Computed values

Q: What does r2SCAN+U give for FeCrTeO6 [P42nm]?
A: The energy above hull is 2 meV/atom, the density is 5.76 g/cm³ and the formation energy with spin-orbit coupling is -1.696 eV/atom.

Task: estimate the r2SCAN+rVV10 result for Sr3Y2UP6 [C2/m] (at 600 K).
Answer: lattice thermal conductivity (a) 4.6 W/(m K), lattice thermal conductivity (b) 4.2 W/(m K) and lattice thermal conductivity (c) 4.1 W/(m K)

Task: estimate the r2SCAN+U and HSE06 result for Mg2NbVO6 [R3].
Answer: static dielectric constant 25.4

Task: estimate the r²SCAN result for MgInAlO4 [P4122] (300 K).
Answer: frequency below which heat is carried in 100 nm grains (50%) 100 cm-1 and frequency below which heat is carried in 100 nm grains (90%) 266 cm-1

Q: What does HSE06+SOC give for conduction electrons in LaAlWO6 [P312]?
A: The highest power factor over relaxation time (300 K) is 4.4 ×10¹⁰ W/(m K² s), the highest power factor over relaxation time (600 K) is 11 ×10¹⁰ W/(m K² s) and the highest power factor over relaxation time (900 K) is 16 ×10¹⁰ W/(m K² s).

Q: What does HSE06+SOC give for conduction electrons in ZnBe2Se3 [Cc]?
A: The Seebeck coefficient at 900 K (doping 1e+18 per cm³) is -606 μV/K, the Seebeck coefficient at 900 K (doping 1e+19 per cm³) is -410 μV/K, the Seebeck coefficient at 900 K (doping 1e+20 per cm³) is -225 μV/K and the Seebeck coefficient at 900 K (doping 1e+21 per cm³) is -80 μV/K.

Task: estimate the r²SCAN result for orthorhombic-I ZrO2.
Answer: static dielectric constant 24.4
Measurements on ZrO2 (phase not stated) find a static permittivity of 25.

Q: What does r2SCAN+rVV10 give for KLaSiS4 [P21] (at 300 K)?
A: The cubic forces at classical thermal displacements percent of harmonic is 18, the four phonon percent of heat carrying phonons scattering is 13 and the tunnelling percent of conductivity is 18.

Q: What does r²SCAN give for SrZr4Se8 [R-3m]?
A: The root mean square Fermi speed is 0.46 ×10⁶ m/s, the coupling weighted logarithmic mean phonon energy is 11 meV, the coupling weighted root mean square phonon energy is 15 meV, the lambda times mean square phonon energy is 100 meV², the phonon energy below which half of lambda lies is 11 meV and the highest phonon energy is 34 meV.

Task: estimate the r2SCAN+SOC result for ordered Mg0.75Hg0.25O [Cmmm] (remark: The undoped crystal's own electrons and holes change the coefficient by 10 μV/K or more up to 10¹⁸ per cm³ at 900 K, and the second set's often at heavier doping and lower temperature too. Those values hang on the gap, and on giving electrons and holes the same relaxation time. r2SCAN usually makes a gap too narrow. HSE06 gives these bands a gap of 2.09 eV).
Answer: undoped Seebeck coefficient (900 K) -403 μV/K

Q: What does r²SCAN give for Ba3WO6 [R-3]?
A: The highest polar longitudinal frequency is 642 cm-1.

Q: What does r2SCAN+U give for BaMn(PO4)F2 [P21/c] (at 300 K)?
A: The median speed (heat carriers along the best direction) is 1.6 km/s and the median lifetime (heat carriers along the best direction) is 2.3 ps.